Q: What does BEEF-vdW give for Nb$_2$Pb$_2$O$_7$ in Cmc2$_1$?
A: The conduction-band effective mass is 1.40 m₀.

Q: What does PBEsol+D3(BJ) give for CaKRbH$_4$ in I4mm?
A: The conduction-band effective mass is 0.78 m₀.

Task: estimate the HSE06+D3(BJ) result for HgGaI4 in P-1 (remark: doubtful).
Answer: conduction-band effective mass 1.26 m₀

Q: What does GGA-PBEsol give for Sc$_2$CuLiSe$_4$ in I$\bar{4}$2m?
A: The conduction-band effective mass is 1.23 m₀.